First-principles data

Q: What does MS2 give for NbAs₂ (No. 205)?
A: The D(E) averaged from about 0.4 eV below to about 0.4 eV above EF is 1.252 states/eV per atom.

Q: What does GGA-PBEsol give for CuMnV₁₀Si₄ (No. 121) (under an applied pressure of 20 GPa)?
A: The D(E) averaged from about 0.4 eV below to about 0.4 eV above EF is 0.692 states/eV per atom.